{"compound": "rock-salt MnO", "space_group": "Fm-3m", "system": "start: r²SCAN", "method": "spin-polarised G₀W₀@r2SCAN", "G0W0 quasiparticle energy of the lowest unoccupied d level measured from EC (r2SCAN start) [eV]": 1.79}